| compound | space group | case | functional | remark | result | expt. |
|---|---|---|---|---|---|---|
| trigonal FePtF6 | P-31c | FM state | mBEEF | - | density of states within about 0.4 eV of the Fermi level 0.351 states/eV per atom; spin polarisation near the Fermi level -98.26 %; largest spin moment on one atom 4.047 μB | - |
| monoclinic Na2PdNiO4 | P2/m | ↑↑↓ | AM05 | - | density of states within about 0.4 eV of the Fermi level 0.420 states/eV per atom; spin polarisation near the Fermi level 9.40 %; largest spin moment on one atom 1.397 μB; energy relative to the parallel start 16.75 meV per Ni atom | - |
| monoclinic Ga3PAs2 | C2/m | C2/m atomic arrangement with 56% mixed pairs | optB88-vdW | - | density of states within about 0.4 eV of the Fermi level 0.472 states/eV per atom | - |
| tetragonal RbCoF3 | P4/mmm | - | SCAN | doubtful: the run may have ended in a false, metastable or unconverged electronic or spin state | density of states within about 0.4 eV of the Fermi level 0.715 states/eV per atom; largest spin moment on one atom 2.740 μB | RbCoF3 (phase not stated): ordered moment 3 μB (for Co, 4.2 K) |
| orthorhombic TiRuSi | Pnma | - | mBEEF | doubtful: the average over energy may be far from the value at the Fermi level itself, and can even change the other way | density of states within about 0.4 eV of the Fermi level 0.436 states/eV per atom | - |
| triclinic Sb4As2SeS2 | P-1 | C2/m ordering | r2SCAN | - | density of states within about 0.4 eV of the Fermi level 0.162 states/eV per atom | - |
| rhombohedral Y8S3 | R-3m | - | N12 | - | density of states within about 0.4 eV of the Fermi level 1.056 states/eV per atom | - |
| monoclinic AuCu5 | P21/m | with the lattice vectors of AuZn5 | r2SCAN | - | density of states within about 0.4 eV of the Fermi level 0.316 states/eV per atom | - |
| tetragonal CoZr4N5 | I4/m | alternating spin-up and spin-down (101) planes | PBEsol | - | density of states within about 0.4 eV of the Fermi level 0.336 states/eV per atom; largest spin moment on one atom 1.971 μB; energy relative to the ferromagnetic start -64.80 meV per Co atom | - |
| trigonal TaW4MoN6 | P3m1 | - | r2SCAN-L | - | density of states within about 0.4 eV of the Fermi level 0.681 states/eV per atom | - |
| tetragonal Zr8NiPdGa2 | P422 | - | PBEsol | - | density of states within about 0.4 eV of the Fermi level 1.183 states/eV per atom | - |
| tetragonal UNi2B2C | I4/mmm | uniaxially strained by +2.25% along [110] | LDA | - | density of states within about 0.4 eV of the Fermi level 1.095 states/eV per atom; largest spin moment on one atom 0.871 μB | - |
| tetragonal NiPO4 | I41/a | 6 GPa | r2SCAN | - | density of states within about 0.4 eV of the Fermi level 0.341 states/eV per atom; spin polarisation near the Fermi level -96.18 %; largest spin moment on one atom 1.990 μB | - |
| monoclinic Zr4Ir4Si3Ge | Pm | uniaxially strained by -4.5% along [100] | HISS | doubtful: the cells may be in different spin or electronic states, so their differences needn't come from the stated change | density of states within about 0.4 eV of the Fermi level 0.407 states/eV per atom; energy relative to the unstrained cell 34.47 meV/atom; uniaxial stress, positive in tension -14.41 GPa | - |
| orthorhombic Ru4NiCu3Al8 | Amm2 | (010) biaxial strain, ε∥ = +1%, ε⊥ = 0 | PBEsol | - | density of states within about 0.4 eV of the Fermi level 0.357 states/eV per atom; energy relative to the unstrained cell 3.004 meV/atom; mean in-plane stress, positive in tension 3.771 GPa | - |
| HfTi2PdNi3P4 | Pm | at 4 GPa | PBEsol | - | density of states within about 0.4 eV of the Fermi level 0.368 states/eV per atom | - |
| monoclinic Ti2V4MoWGe4 | Cm | - | PBEsol | - | density of states within about 0.4 eV of the Fermi level 0.694 states/eV per atom | - |
| orthorhombic CsUZrTe5 | Pmma | applied [001]–[010] shear of +1.5% | PBEsol+D3(BJ)-ATM | - | density of states within about 0.4 eV of the Fermi level 0.884 states/eV per atom; spin polarisation near the Fermi level 69.16 %; largest spin moment on one atom 1.784 μB | - |
| cubic CrAu3 | Pm-3m | ↑↑↓ | LDA | - | density of states within about 0.4 eV of the Fermi level 0.485 states/eV per atom; spin polarisation near the Fermi level 1.31 %; largest spin moment on one atom 3.582 μB; energy relative to the parallel start 21.56 meV per Cr atom | - |
| monoclinic WHf3S4Se4 | Cm | Cm atomic arrangement with 33% mixed pairs | EV93 | - | density of states within about 0.4 eV of the Fermi level 0.218 states/eV per atom | - |
| hexagonal Ti7P3 | P63mc | - | r2SCAN+SOC | - | density of states within about 0.4 eV of the Fermi level 0.870 states/eV per atom | - |
| orthorhombic TiAlO3 | Pnma | (001) in-plane biaxial strain of +4.5% | WC | - | density of states within about 0.4 eV of the Fermi level 0.440 states/eV per atom; spin polarisation near the Fermi level 97.19 %; largest spin moment on one atom 0.819 μB | - |
| rhombohedral Nb7Ni | R-3m | uniaxially strained by +0.5% along [11-20] | HSE06 | - | density of states within about 0.4 eV of the Fermi level 0.735 states/eV per atom; energy relative to the unstrained cell 0.177 meV/atom; uniaxial stress, positive in tension 0.763 GPa | - |
| trigonal AgAuCu3In | P-3m1 | P-3m1 atomic arrangement with 0% mixed pairs | rev-vdW-DF2 | - | density of states within about 0.4 eV of the Fermi level 0.298 states/eV per atom | - |